Calculated properties

DFT-PBEsol run on CdHfSi2O7 [#5] finished: formation enthalpy = -2.80 eV/atom
DFT-PBEsol run on NiCuAl2 [#44], uniaxial strain ∥ [001]: +1% (remark: doubtful) finished: mean transverse strain ε_trans = -0.268 %
DFT-PBE run on Na5LiF6 [#12], uniaxial strain ∥ [100]: -1% finished: E_strain = 0.389 meV atom⁻¹, uniaxial stress (tension positive) = -0.749 GPa
vdW-DF-cx run on GaLuO3 [#8] (remark: doubtful: the cells may differ in a second way, such as a distortion that only some of them made, so their differences needn't come from the stated change) finished: direction-averaged hole mass m_h (harmonic mean) = 2.992 m_e
MEAM (force field) run on B2 PdAl [#221], -1% isotropic strain within the (110) plane finished: E_strain = 1.953 meV atom⁻¹, direction-averaged in-plane stress σ_ip (positive for tension) = -2.421 GPa
PBE0@PBE run on Mg5HgS6 [#156] finished: computed band gap = 3.06 eV
PET-OMat-S (machine-learned potential) run on Mg3PtSe2Te2 [#47] finished: formation enthalpy = -0.64 eV/atom
DFT-PBEsol run on MoCo2 [#227] finished: volume per atom = 11.7 A^3/atom